PBEsol on HSE06 geometries predicts that an Ag substitutional on Ga (Ag_Ga) in wurtzite GaN in P63mc (charge +1, spin 3/2, about C3v symmetry, nucleus: Ga with 4 N at 1.94 to 1.95 Å, 6.1 Å from the atom with the most spin, mean of 6 alike) (remark: the isotropic part lacks core polarization) has an isotropic ⁶⁹Ga hyperfine coupling a of -2.55 MHz and an axial ⁶⁹Ga hyperfine coupling b (A∥ = a + 2b) of 0.23 MHz.